Calculated properties

Calculations on CoIr2Fe (Pmmn) with GGA-PBEsol yield a volume of 12 Å³/atom.